First-principles data

crystal & symmetry & method & lattice vibrational free energy at 50 K [meV atom⁻¹] & lattice vibrational free energy at 100 K [meV atom⁻¹] & lattice vibrational free energy at 200 K [meV atom⁻¹] & lattice vibrational free energy at 298 K [meV atom⁻¹] & lattice vibrational free energy at 600 K [meV atom⁻¹] & lattice vibrational free energy at 1000 K [meV atom⁻¹] \\
\hline
strontium pyrovanadate (Sr₂V₂O₇) & No. 2 & r²SCAN & 68 & 66 & 55 & 36 & -56 & -234 \\
Mn₃YBa₄O₁₂ & No. 166 & r²SCAN+U & 56 & 54 & 41 & 21 & -80 & -271 \\